| Compound | Case | Theory | Remark | lg of the substrate-to-substrate uptake rate ratio, Ru(0001) divided by SiO₂, T = 150 °C | lg of the substrate-to-substrate uptake rate ratio, Ru(0001) divided by SiO₂, T = 250 °C | lg of the substrate-to-substrate uptake rate ratio, Ru(0001) divided by SiO₂, T = 350 °C |
|---|---|---|---|---|---|---|
| bare Ru(0001) vs. a-SiO₂ (4.1 OH/nm²) | initial uptake of bis(ethylcyclopentadienyl)ruthenium after the inhibitor benzotriazole (100 Pa; a full layer wherever it stays), P_prec = 10 Pa | transition-state theory on rev-vdW-DF2//r2SCAN+rVV10 (no better than guessing on published processes) | this method missed its lab check on sticking probabilities; first steps on ideal surfaces, not a film's selectivity; one patch of a glass that a learned potential made; the slab has a lower form; this approach missed its lab check on selectivity; uptake on Ru(0001) may be too high; uptake on SiO2 is rough | 26.2 | 22.4 | 19.3 |